formula  case  theory  remark  result
an isolated pair of neutral As and Te atoms  lowest electronic state found, relative to the separate atoms  scalar-relativistic PBE0  not checked against measurements  interaction energy ΔE$_{int}$ at 0.3 Å 10202.8 eV; interaction energy ΔE$_{int}$ at 0.35 Å 6912.0 eV; interaction energy ΔE$_{int}$ at 0.45 Å 3428.0 eV; interaction energy ΔE$_{int}$ at 0.5 Å 2473.6 eV; interaction energy ΔE$_{int}$ at 0.6 Å 1395.0 eV; interaction energy ΔE$_{int}$ at 0.7 Å 837.7 eV
an isolated pair of neutral P and Ar atoms  lowest electronic state found, relative to the separate atoms  scalar-relativistic MP2  not checked against measurements  interaction energy ΔE$_{int}$ at 0.15 Å 9683.5 eV; interaction energy ΔE$_{int}$ at 0.2 Å 5571.4 eV; interaction energy ΔE$_{int}$ at 0.25 Å 3512.3 eV; interaction energy ΔE$_{int}$ at 0.3 Å 2400.5 eV; interaction energy ΔE$_{int}$ at 0.35 Å 1742.6 eV; interaction energy ΔE$_{int}$ at 0.4 Å 1244.1 eV
isolated neutral Ti–Pb diatomic system  state: lowest found, energy reference: free atoms  scalar-relativistic LDA  not checked against measurements; lacks spin-orbit coupling, which matters here  interaction energy ΔE$_{int}$ at 1 Å 186.6 eV; interaction energy ΔE$_{int}$ at 1.1 Å 123.6 eV; interaction energy ΔE$_{int}$ at 1.2 Å 82.37 eV; interaction energy ΔE$_{int}$ at 1.3 Å 54.81 eV; interaction energy ΔE$_{int}$ at 1.4 Å 36.25 eV; interaction energy ΔE$_{int}$ at 1.5 Å 23.37 eV
free pair of neutral krypton atoms  state: lowest found, energy reference: free atoms  scalar-relativistic Hartree-Fock  the same calculation in r2SCAN missed its lab check on noble gases' repulsion below 80 eV  interaction energy ΔE$_{int}$ at 2.2 Å 5.416 eV; interaction energy ΔE$_{int}$ at 2.4 Å 2.985 eV; interaction energy ΔE$_{int}$ at 2.6 Å 1.625 eV; interaction energy ΔE$_{int}$ at 2.8 Å 0.874 eV; interaction energy ΔE$_{int}$ at 3 Å 0.466 eV; interaction energy ΔE$_{int}$ at 3.25 Å 0.209 eV
an isolated pair of neutral Zr and Cd atoms  lowest electronic state found, relative to the separate atoms  scalar-relativistic Hartree-Fock  not checked against measurements  interaction energy ΔE$_{int}$ at 0.7 Å 960.6 eV; interaction energy ΔE$_{int}$ at 0.8 Å 571.4 eV; interaction energy ΔE$_{int}$ at 0.9 Å 346.2 eV; interaction energy ΔE$_{int}$ at 1 Å 217.5 eV; interaction energy ΔE$_{int}$ at 1.1 Å 141.4 eV; interaction energy ΔE$_{int}$ at 1.2 Å 94.45 eV
isolated neutral Rb–Ta diatomic system  state: lowest found, energy reference: free atoms  scalar-relativistic LDA  not checked against measurements  interaction energy ΔE$_{int}$ at 0.35 Å 9158.1 eV; interaction energy ΔE$_{int}$ at 0.4 Å 6265.9 eV; interaction energy ΔE$_{int}$ at 0.45 Å 4419.7 eV; interaction energy ΔE$_{int}$ at 0.5 Å 3159.8 eV; interaction energy ΔE$_{int}$ at 0.6 Å 1651.4 eV; interaction energy ΔE$_{int}$ at 0.7 Å 929.6 eV
isolated neutral Ar–Cs diatomic system  state: lowest found, energy reference: free atoms  scalar-relativistic LDA  not checked against measurements  interaction energy ΔE$_{int}$ at 1.2 Å 92.44 eV; interaction energy ΔE$_{int}$ at 1.3 Å 65.49 eV; interaction energy ΔE$_{int}$ at 1.4 Å 47.35 eV; interaction energy ΔE$_{int}$ at 1.5 Å 34.34 eV; interaction energy ΔE$_{int}$ at 1.6 Å 25.10 eV; interaction energy ΔE$_{int}$ at 1.8 Å 13.41 eV
an isolated pair of neutral C and Hf atoms  lowest electronic state found, relative to the separate atoms  scalar-relativistic CCSD(T)  not checked against measurements; lacks spin-orbit coupling, which matters here; less sure, as one determinant describes the pair poorly  interaction energy ΔE$_{int}$ at 1.1 Å 21.91 eV
isolated neutral Hg–Tl diatomic system  state: lowest found, energy reference: free atoms  scalar-relativistic MP2  not checked against measurements; lacks spin-orbit coupling, which matters here  interaction energy ΔE$_{int}$ at 1.2 Å 173.7 eV; interaction energy ΔE$_{int}$ at 1.3 Å 114.7 eV; interaction energy ΔE$_{int}$ at 1.4 Å 75.55 eV; interaction energy ΔE$_{int}$ at 1.5 Å 49.96 eV; interaction energy ΔE$_{int}$ at 1.6 Å 32.58 eV; interaction energy ΔE$_{int}$ at 1.8 Å 13.66 eV
isolated neutral Sb–Ba diatomic system  state: lowest found, energy reference: free atoms  scalar-relativistic r²SCAN  not checked against measurements  interaction energy ΔE$_{int}$ at 0.35 Å 10140.3 eV; interaction energy ΔE$_{int}$ at 0.4 Å 7086.9 eV; interaction energy ΔE$_{int}$ at 0.45 Å 5079.4 eV; interaction energy ΔE$_{int}$ at 0.5 Å 3734.6 eV; interaction energy ΔE$_{int}$ at 0.6 Å 2065.0 eV; interaction energy ΔE$_{int}$ at 0.7 Å 1235.5 eV
isolated neutral K–Nb diatomic system  state: lowest found, energy reference: free atoms  scalar-relativistic Hartree-Fock  not checked against measurements  interaction energy ΔE$_{int}$ at 0.6 Å 825.0 eV; interaction energy ΔE$_{int}$ at 0.7 Å 511.2 eV; interaction energy ΔE$_{int}$ at 0.8 Å 323.9 eV; interaction energy ΔE$_{int}$ at 0.9 Å 206.5 eV; interaction energy ΔE$_{int}$ at 1 Å 135.8 eV; interaction energy ΔE$_{int}$ at 1.1 Å 91.64 eV
isolated neutral N–Sc diatomic system  state: lowest found, energy reference: free atoms  scalar-relativistic LDA  not checked against measurements  interaction energy ΔE$_{int}$ at 0.9 Å 32.21 eV; interaction energy ΔE$_{int}$ at 1 Å 15.74 eV; interaction energy ΔE$_{int}$ at 1.1 Å 6.396 eV; interaction energy ΔE$_{int}$ at 1.2 Å 0.860 eV; interaction energy ΔE$_{int}$ at 1.3 Å -2.536 eV; interaction energy ΔE$_{int}$ at 1.4 Å -4.567 eV
an isolated pair of neutral Mn and Cu atoms  lowest electronic state found, relative to the separate atoms  scalar-relativistic r²SCAN  not checked against measurements  interaction energy ΔE$_{int}$ at 1.2 Å 29.40 eV; interaction energy ΔE$_{int}$ at 1.3 Å 18.57 eV; interaction energy ΔE$_{int}$ at 1.4 Å 11.29 eV; interaction energy ΔE$_{int}$ at 1.5 Å 6.497 eV; interaction energy ΔE$_{int}$ at 1.6 Å 3.418 eV; interaction energy ΔE$_{int}$ at 1.8 Å 0.103 eV
isolated neutral S–Pt diatomic system  state: lowest found, energy reference: free atoms  scalar-relativistic Hartree-Fock  not checked against measurements; lacks spin-orbit coupling, which matters here  interaction energy ΔE$_{int}$ at 1.6 Å 4.897 eV; interaction energy ΔE$_{int}$ at 1.8 Å 0.069 eV; interaction energy ΔE$_{int}$ at 2 Å -1.198 eV
isolated neutral S–Fe diatomic system  state: lowest found, energy reference: free atoms  scalar-relativistic CCSD(T)  not checked against measurements  interaction energy ΔE$_{int}$ at 0.2 Å 7957.3 eV; interaction energy ΔE$_{int}$ at 0.25 Å 5040.8 eV; interaction energy ΔE$_{int}$ at 0.3 Å 3293.2 eV; interaction energy ΔE$_{int}$ at 0.35 Å 2237.6 eV; interaction energy ΔE$_{int}$ at 0.4 Å 1562.9 eV; interaction energy ΔE$_{int}$ at 0.45 Å 1119.3 eV
isolated neutral He–Xe diatomic system  state: lowest found, energy reference: free atoms  scalar-relativistic LDA  the same calculation in r2SCAN missed its lab check on noble gases' repulsion below 80 eV  interaction energy ΔE$_{int}$ at 0.35 Å 657.3 eV; interaction energy ΔE$_{int}$ at 0.4 Å 477.2 eV; interaction energy ΔE$_{int}$ at 0.45 Å 358.4 eV; interaction energy ΔE$_{int}$ at 0.5 Å 275.4 eV; interaction energy ΔE$_{int}$ at 0.6 Å 168.8 eV; interaction energy ΔE$_{int}$ at 0.7 Å 106.2 eV
isolated neutral C–Si diatomic system  state: lowest found, energy reference: free atoms  scalar-relativistic Hartree-Fock  not checked against measurements  interaction energy ΔE$_{int}$ at 0.07 Å 10895.4 eV; interaction energy ΔE$_{int}$ at 0.1 Å 6470.8 eV; interaction energy ΔE$_{int}$ at 0.125 Å 4548.0 eV; interaction energy ΔE$_{int}$ at 0.15 Å 3364.4 eV; interaction energy ΔE$_{int}$ at 0.2 Å 2046.0 eV; interaction energy ΔE$_{int}$ at 0.25 Å 1351.1 eV
isolated neutral Zn–Sb diatomic system  state: lowest found, energy reference: free atoms  scalar-relativistic LDA  not checked against measurements  interaction energy ΔE$_{int}$ at 1.3 Å 40.96 eV; interaction energy ΔE$_{int}$ at 1.4 Å 26.16 eV; interaction energy ΔE$_{int}$ at 1.5 Å 16.63 eV; interaction energy ΔE$_{int}$ at 1.6 Å 10.40 eV; interaction energy ΔE$_{int}$ at 1.8 Å 3.603 eV; interaction energy ΔE$_{int}$ at 2 Å 0.729 eV
an isolated pair of neutral As and I atoms  lowest electronic state found, relative to the separate atoms  scalar-relativistic ωB97M-V  not checked against measurements  interaction energy ΔE$_{int}$ at 1.3 Å 60.54 eV; interaction energy ΔE$_{int}$ at 1.4 Å 40.55 eV; interaction energy ΔE$_{int}$ at 1.5 Å 26.67 eV; interaction energy ΔE$_{int}$ at 1.6 Å 17.02 eV; interaction energy ΔE$_{int}$ at 1.8 Å 5.755 eV; interaction energy ΔE$_{int}$ at 2 Å 0.605 eV
isolated neutral V–Te diatomic system  state: lowest found, energy reference: free atoms  scalar-relativistic PBE0  not checked against measurements  interaction energy ΔE$_{int}$ at 0.7 Å 625.5 eV; interaction energy ΔE$_{int}$ at 0.8 Å 391.7 eV; interaction energy ΔE$_{int}$ at 0.9 Å 257.4 eV; interaction energy ΔE$_{int}$ at 1 Å 171.7 eV; interaction energy ΔE$_{int}$ at 1.1 Å 113.9 eV; interaction energy ΔE$_{int}$ at 1.2 Å 74.25 eV
an isolated pair of neutral Cl and Ti atoms  lowest electronic state found, relative to the separate atoms  scalar-relativistic r²SCAN  not checked against measurements; r2SCAN's free Ti atom has a configuration that isn't the lowest in CCSD(T)  interaction energy ΔE$_{int}$ at 0.8 Å 190.6 eV; interaction energy ΔE$_{int}$ at 0.9 Å 115.8 eV; interaction energy ΔE$_{int}$ at 1 Å 73.25 eV; interaction energy ΔE$_{int}$ at 1.1 Å 48.64 eV; interaction energy ΔE$_{int}$ at 1.2 Å 31.77 eV; interaction energy ΔE$_{int}$ at 1.3 Å 19.72 eV
isolated neutral Sr–Te diatomic system  state: lowest found, energy reference: free atoms  scalar-relativistic LDA  not checked against measurements  interaction energy ΔE$_{int}$ at 1.3 Å 79.35 eV; interaction energy ΔE$_{int}$ at 1.4 Å 54.71 eV; interaction energy ΔE$_{int}$ at 1.5 Å 37.49 eV; interaction energy ΔE$_{int}$ at 1.6 Å 25.73 eV; interaction energy ΔE$_{int}$ at 1.8 Å 11.48 eV; interaction energy ΔE$_{int}$ at 2 Å 3.641 eV
isolated neutral Ge–Sb diatomic system  state: lowest found, energy reference: free atoms  scalar-relativistic LDA  not checked against measurements  interaction energy ΔE$_{int}$ at 0.3 Å 9813.6 eV; interaction energy ΔE$_{int}$ at 0.35 Å 6613.0 eV; interaction energy ΔE$_{int}$ at 0.4 Å 4670.8 eV; interaction energy ΔE$_{int}$ at 0.45 Å 3297.4 eV; interaction energy ΔE$_{int}$ at 0.5 Å 2357.2 eV; interaction energy ΔE$_{int}$ at 0.6 Å 1306.3 eV
isolated neutral F–Pb diatomic system  state: lowest found, energy reference: free atoms  scalar-relativistic LDA  not checked against measurements  interaction energy ΔE$_{int}$ at 0.25 Å 7145.5 eV; interaction energy ΔE$_{int}$ at 0.3 Å 4603.4 eV; interaction energy ΔE$_{int}$ at 0.35 Å 3106.5 eV; interaction energy ΔE$_{int}$ at 0.4 Å 2179.6 eV; interaction energy ΔE$_{int}$ at 0.45 Å 1569.8 eV; interaction energy ΔE$_{int}$ at 0.5 Å 1149.0 eV